{"compound": "Ca2LaAg6", "space_group": "P6/mmm", "method": "r2SCAN meta-GGA", "⟨V_Bader⟩(Ca) [Å3]": 15.0, "⟨V_Bader⟩(La) [Å3]": 23.3, "⟨V_Bader⟩(Ag) [Å3]": 26.9}
{"compound": "tetragonal Ba8As4OF2", "space_group": "I4/mmm", "method": "r2SCAN+rVV10", "⟨V_Bader⟩(Ba) [Å3]": 28.4, "⟨V_Bader⟩(As) [Å3]": 48.8, "⟨V_Bader⟩(O) [Å3]": 15.6, "⟨V_Bader⟩(F) [Å3]": 13.1}
{"compound": "monoclinic La2Pd6Ge", "space_group": "C2/m", "method": "r2SCAN meta-GGA", "⟨V_Bader⟩(La) [Å3]": 20.4, "⟨V_Bader⟩(Pd) [Å3]": 19.1, "⟨V_Bader⟩(Ge) [Å3]": 15.5}
{"compound": "cubic BiPdSe", "space_group": "P2_13", "method": "r2SCAN meta-GGA", "⟨V_Bader⟩(Bi) [Å3]": 25.0, "⟨V_Bader⟩(Pd) [Å3]": 19.0, "⟨V_Bader⟩(Se) [Å3]": 24.6}
{"compound": "trigonal YAgNiF6", "space_group": "P-31c", "method": "r2SCAN+U", "⟨V_Bader⟩(Ag) [Å3]": 20.5, "⟨V_Bader⟩(Y) [Å3]": 12.8, "⟨V_Bader⟩(Ni) [Å3]": 8.9, "⟨V_Bader⟩(F) [Å3]": 15.3}
{"compound": "monoclinic Mn2TaSe6", "space_group": "C2/m", "method": "r2SCAN+rVV10", "⟨V_Bader⟩(Mn) [Å3]": 10.4, "⟨V_Bader⟩(Ta) [Å3]": 13.2, "⟨V_Bader⟩(Se) [Å3]": 27.2}
{"compound": "monoclinic LuVF6", "space_group": "C2/m", "method": "r2SCAN+U", "⟨V_Bader⟩(Lu) [Å3]": 11.9, "⟨V_Bader⟩(V) [Å3]": 7.8, "⟨V_Bader⟩(F) [Å3]": 16.5}
{"compound": "tetragonal Cr2PaSbO8", "space_group": "I-4m2", "method": "r2SCAN+U", "⟨V_Bader⟩(Cr) [Å3]": 8.7, "⟨V_Bader⟩(Pa) [Å3]": 14.9, "⟨V_Bader⟩(Sb) [Å3]": 13.8, "⟨V_Bader⟩(O) [Å3]": 14.3}
{"compound": "orthorhombic Mg8In3Ga2", "space_group": "Cmmm", "method": "r2SCAN meta-GGA", "⟨V_Bader⟩(Mg) [Å3]": 8.6, "⟨V_Bader⟩(In) [Å3]": 43.7, "⟨V_Bader⟩(Ga) [Å3]": 51.2}
{"compound": "monoclinic LaMn4Ge6", "space_group": "Cm", "method": "r2SCAN meta-GGA", "⟨V_Bader⟩(La) [Å3]": 22.1, "⟨V_Bader⟩(Mn) [Å3]": 12.9, "⟨V_Bader⟩(Ge) [Å3]": 21.3}
{"compound": "tetragonal V2IrPd", "space_group": "P4/mmm", "method": "r2SCAN meta-GGA", "⟨V_Bader⟩(V) [Å3]": 9.9, "⟨V_Bader⟩(Ir) [Å3]": 18.2, "⟨V_Bader⟩(Pd) [Å3]": 17.8}
{"compound": "trigonal NaInGa2Br8", "space_group": "P-3", "method": "r2SCAN+rVV10", "⟨V_Bader⟩(Na) [Å3]": 9.4, "⟨V_Bader⟩(In) [Å3]": 35.5, "⟨V_Bader⟩(Ga) [Å3]": 12.5, "⟨V_Bader⟩(Br) [Å3]": 38.0}
{"compound": "orthorhombic GaRhS3", "space_group": "Pnma", "method": "r2SCAN meta-GGA", "⟨V_Bader⟩(Ga) [Å3]": 12.9, "⟨V_Bader⟩(Rh) [Å3]": 14.3, "⟨V_Bader⟩(S) [Å3]": 25.0}
{"compound": "zinc selenide", "method": "r2SCAN meta-GGA", "⟨V_Bader⟩(Zn) [Å3]": 14.7, "⟨V_Bader⟩(Se) [Å3]": 30.8}
{"compound": "rhombohedral PdCu", "space_group": "R-3m", "method": "r2SCAN meta-GGA", "⟨V_Bader⟩(Pd) [Å3]": 15.1, "⟨V_Bader⟩(Cu) [Å3]": 11.6}
{"compound": "ganomalite (Ca5Pb9MnSi9O33)", "method": "r2SCAN+U", "⟨V_Bader⟩(Ca) [Å3]": 11.9, "⟨V_Bader⟩(Pb) [Å3]": 26.1, "⟨V_Bader⟩(Mn) [Å3]": 11.4, "⟨V_Bader⟩(Si) [Å3]": 2.8, "⟨V_Bader⟩(O) [Å3]": 15.5}
{"compound": "monoclinic Y2NiSn2", "space_group": "C2/m", "method": "r2SCAN meta-GGA", "⟨V_Bader⟩(Y) [Å3]": 17.4, "⟨V_Bader⟩(Ni) [Å3]": 19.5, "⟨V_Bader⟩(Sn) [Å3]": 31.0}
{"compound": "tetragonal Ni5GaAl4", "space_group": "P4/mmm", "method": "r2SCAN meta-GGA", "⟨V_Bader⟩(Ni) [Å3]": 16.5, "⟨V_Bader⟩(Ga) [Å3]": 12.0, "⟨V_Bader⟩(Al) [Å3]": 5.8}
{"compound": "orthorhombic VP4O12", "space_group": "Pbcn", "method": "r2SCAN+U", "⟨V_Bader⟩(V) [Å3]": 6.8, "⟨V_Bader⟩(P) [Å3]": 2.9, "⟨V_Bader⟩(O) [Å3]": 16.8}
{"compound": "Cs3I2F", "space_group": "Cmcm", "method": "r2SCAN+rVV10", "⟨V_Bader⟩(Cs) [Å3]": 40.0, "⟨V_Bader⟩(I) [Å3]": 58.2, "⟨V_Bader⟩(F) [Å3]": 19.7}
{"compound": "Pb3Pa2Se8", "space_group": "C2/m", "method": "r2SCAN+rVV10", "⟨V_Bader⟩(Pb) [Å3]": 25.6, "⟨V_Bader⟩(Pa) [Å3]": 20.6, "⟨V_Bader⟩(Se) [Å3]": 35.8}
{"compound": "tetragonal YPd2Sb2", "space_group": "P4/nmm", "method": "r2SCAN meta-GGA", "⟨V_Bader⟩(Y) [Å3]": 17.8, "⟨V_Bader⟩(Pd) [Å3]": 21.5, "⟨V_Bader⟩(Sb) [Å3]": 24.8}
{"compound": "hexagonal MnPtGa", "space_group": "P-6m2", "method": "r2SCAN meta-GGA", "⟨V_Bader⟩(Mn) [Å3]": 11.4, "⟨V_Bader⟩(Pt) [Å3]": 20.8, "⟨V_Bader⟩(Ga) [Å3]": 13.6}
{"compound": "rhombohedral dimolybdenum carbide", "space_group": "R-3m", "method": "r2SCAN meta-GGA", "⟨V_Bader⟩(Mo) [Å3]": 14.1, "⟨V_Bader⟩(C) [Å3]": 8.9}